Computed values

With r²SCAN+rVV10, we obtain for Lu<sub>2</sub>HfSnS<sub>6</sub> [Pm, monoclinic] a ρ of 6.16 g cm⁻³ and a cohesive energy of 5.50 eV per atom.
Calculations on the (100) facet of Pt<sub>3</sub>CuBe<sub>4</sub> [Im-3m, cubic] with DFT (r2SCAN) yield an E<sub>surf</sub> of 1.75 J/m².
With r²SCAN+rVV10, we obtain for Cs2GeF6 [Fm-3m] a STH binding energy of 1.66 eV and a hole polaron level depth (ε<sub>pol</sub> − E<sub>VBM</sub>) of 4.24 eV.
With DFT (r2SCAN), we obtain for the (211) facet of MgCu4Sn-type NdMgNi<sub>4</sub> an E<sub>surf</sub> of 1.72 J/m².